Computed values

| Formula | Space group | Theory | Color coordinate L* | Colour parameter a* | CIELAB b* | Chroma C* |
|---|---|---|---|---|---|---|
| Ta2Al5Ge5 | No. 63 | DFT-r2SCAN | 78 | 0.00 | -2 | 2 |
| SrAuSi | No. 198 | DFT-r2SCAN | 72 | 0.00 | 1 | 1 |
| MgTa4Ir5 | No. 123 | DFT-r2SCAN | 77 | -2 | -3 | 4 |
| GdPb3 | No. 221 | DFT-r2SCAN | 87 | 2 | 2 | 3 |